Simulation summary

manganese arsenide (MnAs) (P6_3/mmc) by r²SCAN+U → density 5.73 g/cm³, states at Fermi level 0.255 per eV per atom; vs lab value: density 6.18 g/cm³
NiCrSe2 (P-3m1) by r2SCAN → density 6.56 g/cm³, energy above competing phases 78 meV/atom, cohesive energy 3.83 eV/atom, states at Fermi level 0.33 per eV per atom
K3Ac2Te4I (Cm) by r²SCAN+rVV10 → density 4.47 g/cm³, energy above competing phases 69 meV/atom, cohesive energy 3.87 eV/atom, states at Fermi level 0.00 per eV per atom
LaMnFeSi2 (I-4m2) by r2SCAN → density 5.80 g/cm³, cohesive energy 4.77 eV/atom, states at Fermi level 0.47 per eV per atom
TlHgAu(CN)3 (C2/m) by r²SCAN+rVV10 → density 6.74 g/cm³, energy above competing phases 376 meV/atom, cohesive energy 4.59 eV/atom
RbAgTe (P6_3/mmc) by PBE → density 4.96 g/cm³, energy above competing phases -62 meV/atom, cohesive energy 2.57 eV/atom
K2VF6 (I4/mmm) by r2SCAN → density 2.95 g/cm³, energy above competing phases 20 meV/atom, cohesive energy 4.51 eV/atom
(C4H4N2)(C2N2S)2 (P-1) by r²SCAN+D4 → density 1.57 g/cm³, energy above competing phases 463 meV/atom
ScPtSi (Pnma) by r2SCAN → density 8.95 g/cm³, energy above competing phases -56 meV/atom, cohesive energy 6.06 eV/atom, states at Fermi level 0.36 per eV per atom
zircon-type cerium(IV) silicate by r2SCAN → density 5.06 g/cm³, energy above competing phases 22 meV/atom, cohesive energy 6.68 eV/atom
KSrNbTcO6 (P4mm) by r2SCAN → density 5.45 g/cm³, energy above competing phases 5 meV/atom, cohesive energy 5.85 eV/atom, states at Fermi level 0.04 per eV per atom
BaPd2Pb3 (P6/mmm) by r2SCAN → density 9.96 g/cm³, energy above competing phases 123 meV/atom, cohesive energy 3.52 eV/atom, states at Fermi level 0.53 per eV per atom
Co3NiH2 (P-3m1) by r²SCAN+rVV10 → density 8.51 g/cm³, cohesive energy 4.05 eV/atom, states at Fermi level 0.551 per eV per atom
CoFeO3 (R-3) by PBE → density 5.69 g/cm³, energy above competing phases 67 meV/atom, cohesive energy 4.95 eV/atom
Lu2HgS2F4 (P-3m1) by r²SCAN+rVV10 → density 8.70 g/cm³, energy above competing phases 98 meV/atom, cohesive energy 5.21 eV/atom
Na2AlSi3O8(OH) (P-1) by r2SCAN → density 2.53 g/cm³, energy above competing phases -2 meV/atom, cohesive energy 5.73 eV/atom; vs lab value: density 2.51 g/cm³ (ussingite)
AcBi2NiNpO9 (P2_1) by r²SCAN+U → density 8.64 g/cm³, energy above competing phases 71 meV/atom
Ca3BiI3 (Pm-3m) by r²SCAN+rVV10 → density 4.57 g/cm³, energy above competing phases 10 meV/atom, cohesive energy 3.52 eV/atom
ScTa2Co5B2 (P4/mbm) by r2SCAN → density 10.40 g/cm³, energy above competing phases 95 meV/atom, cohesive energy 5.95 eV/atom
MoSi2N4 (P6_3/mmc), no spin by r2SCAN → density 4.73 g/cm³, cohesive energy 5.97 eV/atom
KTl3Br4 (Pm-3m) by r²SCAN+rVV10 → density 5.65 g/cm³, energy above competing phases 23 meV/atom, cohesive energy 2.93 eV/atom
(PH4)(PHF2)2(PO2F2) (C2) by r²SCAN+rVV10 → density 2.05 g/cm³, energy above competing phases 125 meV/atom, cohesive energy 3.61 eV/atom
Pt5CdAs (P4/mmm) by r2SCAN → density 16.86 g/cm³, energy above competing phases -28 meV/atom, cohesive energy 4.92 eV/atom, states at Fermi level 0.41 per eV per atom
La5Ni2Sn (I4/mcm) by r2SCAN → density 6.80 g/cm³, cohesive energy 4.44 eV/atom, states at Fermi level 0.781 per eV per atom
BaSrPt2O6 (P3m1) by r2SCAN → density 7.79 g/cm³, energy above competing phases 51 meV/atom, cohesive energy 4.88 eV/atom
PtSbAs (P2_13) by r2SCAN → density 10.61 g/cm³, energy above competing phases 19 meV/atom, cohesive energy 4.24 eV/atom
Ba2MgPuO6 (Fm-3m) by r2SCAN → density 7.31 g/cm³, energy above competing phases -13 meV/atom, cohesive energy 5.65 eV/atom
TlInS2 (C2/c) by r2SCAN → density 5.59 g/cm³, energy above competing phases 8 meV/atom, cohesive energy 3.29 eV/atom
Be2SiON2 (Cmc2_1) by r2SCAN → density 3.17 g/cm³, energy above competing phases 28 meV/atom, cohesive energy 6.01 eV/atom
LaNi2AsN (Cmcm) by r2SCAN → density 7.87 g/cm³, energy above competing phases -15 meV/atom, cohesive energy 5.01 eV/atom, states at Fermi level 0.70 per eV per atom
Zr2Al4C5 (R-3m) by r2SCAN → density 4.40 g/cm³, energy above competing phases 28 meV/atom, cohesive energy 6.31 eV/atom, states at Fermi level 0.17 per eV per atom
TiSiAs (Pnma) by r²SCAN+rVV10 → density 5.32 g/cm³, energy above competing phases 69 meV/atom, cohesive energy 4.92 eV/atom, states at Fermi level 0.49 per eV per atom